DFT results

## Pd2Ge (Pnma), (114) surface
r2SCAN results
E_surf: 1.24 J m⁻²

## Gd3CuO6 (P-1, no. 2), (2-11) surface plane
r2SCAN results
E_surf: 0.90 J m⁻²

## Cs2WO4 (cesium tungstate) (Pnma, no. 62)
HSE06 results
calculated energy gap: 6.54 eV

## Lu2CdO4 (Fd-3m, no. 227)
r²SCAN0 results
net magnetization: 0.00 μ_B/atom

## half-Heusler LuNiSb
HSE06 results
calculated energy gap: 0.34 eV

## ZnIn2SnAs4 (I-42m)
r2SCAN results
formation energy from the elements: -0.32 eV/atom

## LaBi3Ni4O12 (P1, no. 1)
r²SCAN+U results
remark: without scattering by spins
lattice thermal conductivity along the a axis at 300 K from the Boltzmann transport equation with r2SCAN+U: 2.03 W m⁻¹ K⁻¹
κ_lat,b (300 K, BTE, r²SCAN+U): 2.05 W m⁻¹ K⁻¹
lattice thermal conductivity along the c axis at 300 K (BTE, r2SCAN+U): 1.92 W m⁻¹ K⁻¹
maximum directional κL at 300 K from the r2SCAN+U phonon Boltzmann transport equation: 2.30 W m⁻¹ K⁻¹
r2SCAN+U BTE mean phonon thermal conductivity at 300 K neglecting phonon-isotope scattering: 2.01 W m⁻¹ K⁻¹

## CrVO4-type indium phosphate
r²SCAN+rVV10 results
net magnetization: 0.00 μ_B/atom

## Ti4Rh3 (R-3, no. 148)
r2SCAN results
calculated density: 8.01 g/cm³
formation energy with respect to competing phases: 37 meV atom⁻¹
cohesive energy: 5.72 eV/atom
electronic density of states at the Fermi level N(EF): 0.90 per eV per atom

## NiZn4 (P213, no. 198)
r2SCAN results
net magnetization: 0.00 μ_B/atom

## LiGa (Fd-3m)
r2SCAN results
net magnetization: 0.00 μ_B/atom

## TmCu4Ag (F-43m, no. 216), (211) surface plane
r2SCAN results
E_surf: 1.62 J m⁻²

## Sr4Cu3Mn2O4Se4 (Ibam), (001) surface
r2SCAN results
ionization potential (IP): 5.11 eV

## LiCu2Ge (Fm-3m, no. 225)
PBEsol results
formation energy from the elements: -0.20 eV/atom

## Li2Cu3 (I4/mmm, no. 139), (101) surface plane
r2SCAN results
E_surf: 1.02 J m⁻²

## TmMn2O6 (P-31m, no. 162)
r2SCAN results
shear modulus G: 70 GPa
E-modulus: 186 GPa